Calculated properties

* amorphous In-Zn mixed oxide with a molar In-to-Zn ratio of 2:1, In atom (bonded to 6 O; 3.34 Å from the defect) at interstitial H (charge -1; as H on metal; nearest metals In at 1.7 Å, Zn at 1.8 Å, In at 2.1 Å, In at 3.3 Å and In at 3.4 Å): r2SCAN (remark: not checked against measurements; a learned potential made the glass; usually not the lowest form at this charge; without the cell's charged background, about 0.2 eV higher per unit of positive charge; with the core hole its sign may differ) In 1s XPS binding energy shift (initial-state approximation) referenced to the mean of all In sites in the defect-free film 0.20 eV, change in the atom's initial-state In 1s binding energy on introducing the defect -0.15 eV